Simulation summary

Ni$_{8}$RuPt$_{2}$ (P$\bar{1}$) was studied in r2SCAN meta-GGA, where its density of states at the Fermi energy including spin-orbit interaction equals 1.01 per eV per atom and its spin-orbit-corrected cohesive energy E$_{coh}$ equals 4.83 eV/atom.
Y$_{4}$Mg$_{5}$Ag (C2/m) was studied in r2SCAN meta-GGA, where its volume equals 26 Å3/atom.
Within HSE06 hybrid DFT, CeBiOS2 (P4/nmm) is found to have a theoretical E$_{g}$ of 0.0 eV.
Ca$_{2}$MgPd$_{4}$Ga$_{3}$ (P$\bar{4}$m2) was studied in r2SCAN meta-GGA, where its real part of the relative permittivity at 633 nm equals -13 and its imaginary permittivity ε″ at 633 nm equals 13.